{"formula": "Ni3Si2", "sg": "Cmcm, #63", "xc": "r²SCAN", "energy of formation [eV/atom]": -0.50, "lab value": "Ni3Si2 (orthorhombic, Cmc21): formation enthalpy = -224 kJ/mol (298 K)"}
{"formula": "F6MgNi2", "sg": "P-31m, #162", "xc": "r2SCAN+U+rVV10", "energy of formation [eV/atom]": -2.79}
{"formula": "CsGeS4Sc2Y2", "sg": "R-3m, #166", "xc": "r²SCAN", "theoretical band gap [eV]": 0.00}
{"formula": "AgReO4", "sg": "I41/a", "xc": "r2SCAN+rVV10", "shear modulus [GPa]": 16, "Young's modulus [GPa]": 44}
{"formula": "Cs2PbTe2", "sg": "P-1, #2", "xc": "HSE06", "theoretical least direct gap [eV]": 2.07, "theoretical band gap with spin-orbit coupling [eV]": 1.60}
{"formula": "Pt4Si4Ti3V", "sg": "P-43m, #215", "xc": "r²SCAN", "energy of formation [eV/atom]": -0.93}
{"formula": "HfTi3C3N", "sg": "Pm", "case": "(101) surface", "xc": "r²SCAN", "remark": "on the HfTi3C2N2 side of (101), with the saddle 0.14 eV below the gas", "barrier to splitting gaseous NH3 in r2SCAN [eV]": 0.00}
{"formula": "BeO4SiZn", "sg": "I-4, #82", "xc": "r²SCAN", "net moment [μB/atom]": 0.00}